{"formula": "TiMo₂Si₃Ge₃", "sg": "C2, No. 5", "case": "+1.2% uniaxial strain along [010]", "xc": "PET-OMAD-S (machine-learned potential)", "volume [Å3/atom]": 14.3}
{"formula": "copper(I) telluride (Cu₂Te)", "sg": "Cmcm, No. 63", "case": "-2% biaxial strain in the (010) plane", "xc": "rVV10", "volume [Å3/atom]": 20.0}